Computed values

ZnInGaO<sub>4</sub> (IGZO) (R3m, No. 160), Se-for-O substitution (Se<sub>O</sub>), ordered structure, O site coordinated by 1 Ga and 3 Zn, neutral charge state by r²SCAN => smallest eigenvalue of the on-site force-constant matrix of Se 13.7 eV/Å², intermediate principal value of the onsite force-constant tensor Φ<sub>ii</sub> of the selenium atom 14.5 eV/Å², on-site IFC of Se (stiffest axis) 14.5 eV/Å²
β-trisilicon tetranitride, Se-for-N substitution (Se<sub>N</sub>), N position 2c on the triad axis, defect with net charge +1 by r²SCAN => smallest eigenvalue of the on-site force-constant matrix of Se 7.0 eV/Å², intermediate principal value of the onsite force-constant tensor Φ<sub>ii</sub> of the selenium atom 30.5 eV/Å², on-site IFC of Se (stiffest axis) 30.5 eV/Å²